DFT results

Within r2SCAN, ReSi₁₈N₃₀H₁₁ [P1] is found to have an average volume per atom of 10 A^3/atom.

MnThO₃ [Pnma] was studied in r²SCAN+U, where its average volume per atom equals 13 A^3/atom.

Within r2SCAN, Ga₆B [Pma2] is found to have an average volume per atom of 17 A^3/atom.

Pt3Ge5 [P63/mmc] was studied in r2SCAN, where its average volume per atom equals 18 A^3/atom.

Cs₂Cd₅Te₆ [P-4m2] was studied in HSEsol, where its average volume per atom equals 38 A^3/atom.

Within r²SCAN+rVV10, Cu₂O(SeO₃) [P-1] is found to have an average volume per atom of 13 A^3/atom.

Within r2SCAN, Be₁₂Sb₄O₂₁ [Cmc2₁] is found to have an average volume per atom of 9 A^3/atom.

Zr₂SnSe₆ [P-31m] was studied in r²SCAN+rVV10, where its average volume per atom equals 26 A^3/atom.

Ni₂TiS₄ [Cm] was studied in r2SCAN, where its average volume per atom equals 16 A^3/atom.

SiSO4 [P1] was studied in r²SCAN+rVV10, where its average volume per atom equals 12 A^3/atom.

Within r2SCAN, Bi₂MnO₆ [P312] is found to have an average volume per atom of 13 A^3/atom.

HoIr₃ [Pm-3m] was studied in PBEsol, where its average volume per atom equals 16 A^3/atom.